compound & space group & system & observed & method & remark & result \\
\hline
Ni$_{2}$B & Fm$\bar{3}$m & - & Ni2B (CuAl2 type, I4/mcm): density = 7.9 g/cm³ & r2SCAN & - & volumetric mass density 7.62 g cm⁻³; cohesive energy E$_{c}$ 5.42 eV/atom; Fermi-level density of states 0.401 per eV per atom \\
ScV$_{2}$Te$_{3}$(11$\bar{2}$0) surface & P6$_{3}$22 & slab: large & - & RPBE & - & DFT (RPBE) adsorption energy for H* -0.73 eV \\
Bi$_{2}$S$_{3}$ & P$\bar{3}$c1 & - & Bi2S3 (bismuthinite, Pnma): density = 6.78 g/cm³ & rev-vdW-DF2 & - & volumetric mass density 6.22 g cm⁻³; E$_{hull}$ (compound itself excluded from the hull) 32 meV/atom \\
In$_{3}$Zr$_{8}$N$_{9}$ & R$\bar{3}$m & - & - & r2SCAN & - & volumetric mass density 6.92 g cm⁻³; cohesive energy E$_{c}$ 6.36 eV/atom; Fermi-level density of states 0.302 per eV per atom \\
Li$_{2}$Zr$_{3}$Ta$_{2}$C$_{4}$N$_{2}$ & R$\bar{3}$m & - & - & r2SCAN & - & volumetric mass density 8.24 g cm⁻³; cohesive energy E$_{c}$ 6.91 eV/atom; Fermi-level density of states 0.19 per eV per atom \\
LiGdHg7Zn7Se8S8 & Cm & - & - & r2SCAN+rVV10 & - & volumetric mass density 6.24 g cm⁻³; E$_{hull}$ (compound itself excluded from the hull) 123 meV/atom; cohesive energy E$_{c}$ 2.83 eV/atom \\
LaNd3Ga4O12 & Pm & Sn on Ga's site & - & the study of a defect in HSE06 (with r2SCAN's lattice and size correction) & 4f levels left out & HSE06 defect acceptor level above the VBM 5.04 eV; HSE06 trap depth of the deepest defect level, relative to the nearest band edge 0.42 eV; impurity donor depth below the bottom of the conduction band with the HSE06 hybrid functional 0.42 eV \\
SrY$_{3}$Si$_{4}$ & Imm2 & - & - & r2SCAN+rVV10 & - & E$_{form}$ -0.8 eV/atom \\
Fe$_{2}$O(NO$_{3}$)$_{4}$ & C2 & - & - & r2SCAN+U+rVV10 & - & E$_{form}$ -0.6 eV/atom \\
RhBi & Cmcm & - & - & PBEsol & - & magnetic moment per atom 0.0 Bohr magnetons per atom \\
BiO$_{2}$ & P2/c & - & - & r2SCAN & - & incompressibility 99 GPa \\
TiV$_{47}$Ga$_{15}$BC$_{16}$ & P1 & - & - & r2SCAN & - & Young's modulus 247 GPa \\
BaCu$_{2}$O$_{4}$ & P4/mnc & - & - & r2SCAN+rVV10 & - & shear modulus μ 26 GPa; Young's modulus 70 GPa \\
Zn$_{3}$BeAlAsS$_{4}$ & P2$_{1}$ & - & - & HSE06 & - & calculated E$_{g}$ (direct) 3.60 eV \\
Mg$_{14}$GeTe$_{16}$ & I$\bar{4}$2m & silver interstitial & - & r2SCAN+rVV10 & in a cell of 31 atoms & binding energy of a single interstitial Ag atom 0.76 eV; change in cell volume induced by one extra silver atom 23.4 Å^3 \\
RbLaIr4Si4 & P4/mmm & (001) surface, another cut & - & r2SCAN & - & surface energy γ 0.5 J m⁻² \\